First-principles data

PF3 in #40 (pressure: 2 GPa) was studied in HSE06+D3, where its atomic volume equals 15 Å^3/atom.
Cd2Zn5S7 in R3m was studied in GGA-PBEsol, where its calculated direct gap Eg,dir equals 1.399 eV.
TaW2 in #227 was studied in r2SCAN-L, where its average DOS within approximately ±0.2 eV of the Fermi level equals 0.840 states/eV per atom.
Na2PdBr6 in #148 (in the Na2PdCl6 lattice) was studied in MN12-SX, where its calculated direct gap Eg,dir equals 1.962 eV.
BiSb3Te6 in #12 (C2/m configuration, 47% heteroatomic pairs) was studied in GGA-PBEsol, where its density equals 7.181 g/cc and its mean NN distance equals 3.089 angstrom.
V2N in #136 was studied in GFN1-xTB (tight binding), where its atomic volume equals 10 Å^3/atom.
FeCo3Ni4 in Immm (on the lattice of FePt3Ni4) was studied in r²SCAN, where its net magnetization equals 1.4 μ_B/atom.
TlRbSn2O3 in R-3m was studied in BEEF-vdW, where its atomic volume equals 24 Å^3/atom.